[r2SCAN ΔSCF on r2SCAN+rVV10 geometries] low-cristobalite SiO2 (101) facet terminated by single silanols at 4.9/nm², Si atom (in C6H14NSi; bonded to N and 2 C, and to O of the surface) of the adsorbed product of the step O-H* + SiMe3(NC4H8) → O-SiMe2(NC4H8)* + CH4, coverage = 0.61/nm2 (remark: not checked against measurements; the product may have lower forms): core-level Si 2p3/2 binding-energy shift (relative to Si bonded to N and 3 C in gaseous SiMe3(NC4H8)) = 1.28 eV, initial-state part of the Si 2p3/2 shift (relative to Si bonded to N and 3 C in gaseous SiMe3(NC4H8)) = 1.72 eV, final-state (screening) part of the Si 2p3/2 shift (relative to Si bonded to N and 3 C in gaseous SiMe3(NC4H8)) = -0.44 eV
[PBEsol ΔSCF on r2SCAN+rVV10 geometries] bare β-Si3N4 (0001) surface, Si atom (bonded to 3 C and Cl) of intact adsorbed SiMe3Cl, coverage = 0.67/nm2 (remark: not checked against measurements; the surface is metastable, as it has a lower form; at best metastable, as a reacted form is lower): core-level Si 2p3/2 binding-energy shift (relative to Si bonded to 3 C and Cl in gaseous SiMe3Cl) = 0.54 eV